DFT results

| crystal | symmetry | case | theory | remark | result |
|---|---|---|---|---|---|
| SnHfSi₂O₈ | I4̄m2, No. 119 | - | PBEsol | - | enthalpy of formation -2.76 eV atom⁻¹ |
| TiZrBa₂O₆ | Fm3̄m, No. 225 | Sb on the Zr site, 1 in every 4 substituted | r2SCAN | doubtful | energy of substitution 7.57 eV |
| PbCdCs₂Br₆ | P4/mmm, No. 123 | - | r2SCAN | - | theoretical density 4.674 g/cc; average distance from each atom to its closest neighbor 3.048 Å; average bond length from Pb to its 6 closest atoms 2.947 Å; average bond length from Cd to its 6 closest atoms 2.793 Å |
| BiSbS2I2 | Pmc21 | sheet, 1 layer | HSE06 | - | calculated bandgap 2.41 eV |